DFT results

At the GGA-PBE level, θ-Al2O3 (uniaxial strain ε = -0.5% along [010]) shows an energy relative to the unstrained cell of 0.248 meV/atom and a uniaxial stress, positive in tension of -1.663 GPa.
According to GGA-PBEsol, alpha-CsSnI3 (Pm-3m) (-1.6% uniaxial strain along [001]) has an energy relative to the unstrained cell of 1.836 meV/atom and a uniaxial stress, positive in tension of -0.708 GPa.
At the GGA-PBEsol level, HfZrO4 (Pc) (+0.8% biaxial strain in the (001) plane) shows a hole mass (harmonic mean over directions) of 1.717 m_e, an energy relative to the unstrained cell of 1.714 meV/atom and a mean in-plane stress, positive in tension of 3.431 GPa.
According to GGA-PBE, PbAuYMg (#216) (under biaxial strain of +1% in the (001) plane) has a mean in-plane stress, positive in tension of 0.464 GPa.
At the optB88-vdW level, ordered Ta0.5Nb0.5N (#187) shows a formation energy of -1.55 eV per atom.
At the GGA-PBEsol level, macedonite (TiPbO3) shows a lowest optical phonon at the zone centre (negative if imaginary) of 89.33 cm⁻¹ and a mean electronic relative permittivity of 7.186. Measurements on it find an electronic permittivity of 7 (300 K).
At the MACE-MPA-0 (machine-learned potential) level, Mo2NbN3 (#164) shows a formation energy of -0.57 eV per atom.
According to r²SCAN, Co3IrSi4 (#146) has a formation energy of -0.50 eV per atom.